Task: estimate the GGA-PBEsol result for Al2Cd2ZnSe6 (P1).
Answer: mean electronic relative permittivity 6.618 and long-wavelength refractive index (mean over directions) 2.572

Q: What does WC give for GaAl3Sb2As2 (Pmm2)?
A: The hole mass (harmonic mean over directions) is 0.157 m_e, the highest zone-centre vibration of the computed cell is 348.1 cm⁻¹ and the energy of mixing from GaAl3As4 and GaAl3Sb4 in the Pmm2 structure is 30.74 meV/atom.

Q: What does r2SCAN+D3(BJ) give for TiHfTe6 (Pm)?
A: The density is 7.320 g/cm³, the mean distance to the nearest neighbour is 2.842 Å, the lattice constant a is 5.909 Å, the lattice constant b is 3.832 Å, the lattice constant c is 10.04 Å and the β of the conventional cell is 98.04 °.

Q: What does r²SCAN give for PbBaS2 (Pm)?
A: The hole mass (harmonic mean over directions) is 0.497 m_e.

Q: What does SCAN give for RuTaAs (F-43m) (under biaxial strain of +3% in the (111) plane)?
A: The energy relative to the unstrained cell is 33.73 meV/atom and the mean in-plane stress, positive in tension is 10.04 GPa.

Task: estimate the HSE result for MgRb2I3Cl (Immm).
Answer: calculated smallest direct gap 4.239 eV

Task: estimate the r2SCAN+D3(BJ)-ATM result for CaCdHf2O6 (Imm2).
Answer: mean electronic relative permittivity 4.377 and long-wavelength refractive index (mean over directions) 2.092

Task: estimate the r2SCAN-L result for PtIrMnV (Pmmm) (remark: doubtful).
Answer: energy of formation -0.5 eV per atom

Task: estimate the MS1 result for AuCs2H (R-3m).
Answer: mean electron mass 0.43 electron masses

Q: What does HSE give for Ti2NbSi2 (P4/mbm) (-3% uniaxial strain along [110])?
A: The calculated band gap is 0.0 eV.

Task: estimate the r²SCAN result for SnGeSi4 (Cm).
Answer: volume 23 Å³ per atom

Task: estimate the PET-MAD-S 1.6 (machine-learned potential) result for PbGe7 (P3m1).
Answer: energy of formation 0.1 eV per atom

Q: What does r2SCAN+SOC give for Cu4BaAs2 (Cmmm)?
A: The energy of formation is -0.4 eV per atom.

Q: What does TASK give for LiYAuAl (F-43m)?
A: The calculated band gap is 0.6 eV.

Task: estimate the LDA result for PbAgSeF (P4/nmm) (under biaxial strain of -1.5% in the (001) plane).
Answer: calculated band gap 1.1 eV

Task: estimate the GGA-PBEsol result for Na2AlGaSe4 (I-42m) (remark: doubtful).
Answer: hole mass (harmonic mean over directions) 0.604 m_e